First-principles data

Calculations on MnP-type nickel monosilicide (001) (5.5 Å thin film) with PET-OMat-S (machine-learned potential) yield a surface energy σ of 1.79 J/m2. Calculations on anti-rutile dititanium nitride (100) (7.4 Å thin film) with PET-OMAD-S (machine-learned potential) yield a surface energy σ of 2.50 J/m2.